- Zr(0001) on CaO(001) (rock salt structure): r2SCAN+rVV10 with HSE06 band edges n-SBH 1.18 eV
- Ta(110)/CaZrO3(001) (orthorhombic perovskite structure): r2SCAN+rVV10 (remark: this method failed a lab check: a work of adhesion's change between two substrates) reversible work per unit area to separate the interface into two free surfaces 2.25 J m-2, adhesion work (no more than twice the surface energy of the metal) 2.25 J m-2, contact angle 102 °